DFT results

| formula | case | method | remark | IAO atomic charge of aluminum in the electronic ground state [e] |
|---|---|---|---|---|
| Al2O3 on Ge(001) | Al atom (bonded to 5 O at 1.77 to 2.07 Å; 3.6 Å from the defect's centre; 4.4 Å into the amorphous Al2O3 from the interface) at an O vacancy (charge 0; 3.5 Å into the amorphous Al2O3 from the interface) in a stack | hybrid DFT (HSE06) | one small model of the interface | 1.33 |
| a-Al2O3 on a-InGaZn4O7 | Al atom (bonded to 5 O at 1.80 to 1.92 Å; 2.3 Å from the defect's centre; 2.1 Å into the amorphous Al2O3 from the interface) at an O vacancy with added F (charge +1; 2.1 Å into the amorphous Al2O3 from the interface) in a stack | hybrid DFT (HSE06) | one small model of the interface | 1.23 |
| amorphous Al2O3 on amorphous InGa3Zn2O8 | Al atom (bonded to 5 O at 1.81 to 2.11 Å; 2.0 Å from the defect's centre; 2.5 Å into the amorphous Al2O3 from the interface) at an O vacancy (charge 0; 1.9 Å into the amorphous Al2O3 from the interface) in a stack | hybrid DFT (HSE06) | one small model of the interface | 1.21 |
| m-HfO2(001)/a-SiO2 heterostructure | added Al atom (bonded to 3 O at 1.90 to 2.03 Å and 1 Al at 2.69 Å; 1.3 Å into the monoclinic HfO2 from the interface) at an O vacancy with 2 Al in place of 2 Hf beside it (charge -2; 1.3 Å into the monoclinic HfO2 from the interface) in a stack | hybrid DFT (HSE06) | one small model of the interface; includes a wider rearrangement of the stack | 0.74 |